Simulation summary

3C-SiC (space group F4̄3m, cubic), substitutional B on the C site (BC), 3C phase, defect charge +1, total spin 1, near-C3v symmetry | PBEsol on HSE06 geometries (remark: such values missed their lab check; the ground state is unsure; not corrected for spin contamination) | ZFS parameter D (spin-spin only) 2011 MHz | absolute value of the rhombic ZFS parameter E (spin-spin part) 0.00 MHz